crystal & case & theory & remark & result \\
\hline
Gd-substituted wurtzite GaN (8.33% cation-site substitution) & (0001) epitaxial film, biaxial strain of +1%, alloy modelled by one Ga$_{44}$Gd$_{4}$N$_{48}$ SQS, spatially uniform P reversal passing through hexagonal BN-like layers & r²SCAN+rVV10 & 4f levels left out & volume per cation at the transition state 23.18 Å^3; c/a (TS) 1.535; computed VBM–CBM gap (at the transition state) 2.06 eV \\
amorphous indium-gallium oxide (2:1 In:Ga) & O atom (bonded to 4 In; 3.05 Å from the defect) at interstitial H (charge -1; as a hydroxyl; nearest metals Ga at 2.4 Å, In at 2.7 Å, In at 2.8 Å, In at 2.8 Å and In at 3.2 Å) & r2SCAN & not checked against measurements; a learned potential made the glass; it may ionize in a larger cell; metals trap two of the electrons, and in HSE06 such forms are almost never as stable as charge +1; without the cell's charged background, about 0.2 eV higher per unit of positive charge; with the core hole its sign may differ & initial-state contribution to the O 1s binding energy shift from the average over O atoms in the defect-free film -0.12 eV; O 1s binding energy shift without final-state effects, relative to the same atom in the absence of the defect 0.21 eV \\